When an H atom (neighbours In at 1.80 Å (which has 5 O), Zn at 1.94 Å (4 O), Zn at 2.12 Å (4 O); nearest O at 2.17 and 2.44 Å) at interstitial H (charge -1; as H on metal; nearest metals In at 1.8 Å, Zn at 1.9 Å, Zn at 2.1 Å, Zn at 2.3 Å and In at 3.2 Å) in amorphous InGaZnO4 (cooled at 3 K/ps) is calculated with HSE06 on r2SCAN geometries (remark: such values missed their lab check, which had only other elements; a learned potential made the glass; usually not the lowest form at this charge; includes a lasting rearrangement of the glass; the sign means little, as η is near 1), the ²H quadrupole coupling C_Q (eQV_zz/h) is 0.035 MHz and the asymmetry parameter of the nuclear quadrupole interaction is 0.92.